Calculated properties

[the study of a defect in HSE06 (with r2SCAN's lattice and size correction)] Ca3MoO6 in R-3, vacancy on the O sublattice: ΔE between deepest V_anion level and nearest band edge (HSE06) = 0.93 eV